DFT results

* monoclinic ScSb3Se2Te4 in Pm: PBE+D3(BJ) lattice parameter a 7.218 Å, cell parameter along the b axis 4.107 Å, lattice constant c 10.08 Å, theoretical density 6.178 g/cc, mean nearest-neighbor separation 2.838 Å, β angle of the conventional unit cell 104.1 degrees